γ-Fe2SiO4 (space group Fd-3m), ion: H, by: interstitial, directions: 3 by HSE06 (on a learned potential's structures, which DFT didn't relax again where its forces were small, with any size correction from that potential's own relaxations, and in HSE06's lattice) -> 3D migration barrier of interstitial H (HSE06) 0.16 eV
β-gallium oxide (space group C2/m, No. 12) by HSE06 (on a learned potential's structures, which DFT didn't relax again where its forces were small, with any size correction from that potential's own relaxations, and in HSE06's lattice) -> 3D migration barrier of interstitial H (HSE06) 1.28 eV
Sn3Ta4O16 (space group I-43m, No. 217), ion: H, by: interstitial, directions: 3 by HSE06 (on a learned potential's structures, which DFT didn't relax again where its forces were small, with any size correction from that potential's own relaxations, and in HSE06's lattice) -> 3D migration barrier of interstitial H (HSE06) 0.80 eV
neodymium iron garnet (Nd3Fe5O12), ion: H, by: interstitial, directions: 3 by a search for hops corrected in HSE06 (with a learned potential, which alone relaxed some or all structures) -> 3D migration barrier of interstitial H (HSE06) 0.46 eV